Compound	Space group	Theory	Incompressibility [GPa]	experimental value
TaMnPt2	I4/mmm, no. 139	r²SCAN	226	-
C10H14MnO9	P-1, no. 2	r²SCAN+rVV10	26	-
rubidium tetraselenotungstate	Pnma, no. 62	r²SCAN+rVV10	18	-
Pt2BiTe	P-6m2, no. 187	r²SCAN	123	-
Al3Sn(BO3)4	R32, no. 155	r²SCAN	199	-
Fe3B2	P4/mbm, no. 127	r²SCAN	233	-
Li2Ta3N5	C2/m	r²SCAN	250	-
Sm2Be2GeO7	P-421m, no. 113	r²SCAN	164	-
Ba2NCl	R-3m, no. 166	r²SCAN+rVV10	47	-
VWAs4	Cm, no. 8	r²SCAN	139	-
CoNi6Zn	P4/mmm, no. 123	r²SCAN	204	-
La3CuO6	P2/m, no. 10	r²SCAN	128	-
Sc4CoCu2	Cmmm, no. 65	r²SCAN	80	-
PbCl2-type barium bromide	-	r²SCAN+rVV10	31	bulk modulus = 38.6 GPa
HfPdSi	Pnma, no. 62	r²SCAN	181	-
La9Co2Sn3	P-3m1, no. 164	r²SCAN	42	-
Y5AlS4	I4/m, no. 87	r²SCAN	82	-
iron(II) oxide	C2/c, no. 15	r²SCAN+U	162	FeO (wustite, Fm-3m): bulk modulus = 153 GPa (isothermal)
La4In3Ge	Pmm2	r²SCAN	52	-
Zr4AlC2	Cmcm, no. 63	r²SCAN	152	-
Nb4InAlC2	P-6m2	r²SCAN	176	-
Ca2TiSn2O8	C2/m, no. 12	r²SCAN	125	-
Y4CuS3	Cmmm, no. 65	r²SCAN	85	-
Sr2Y3Te6	C2/m	r²SCAN+rVV10	39	-